{"compound": "KLaCrO4", "space_group": "I4mm", "method": "DFT-PBEsol", "remark": "doubtful", "density of states within about 0.4 eV of the Fermi level [states/eV per atom]": 0.457, "spin polarisation near the Fermi level [%]": 97.57}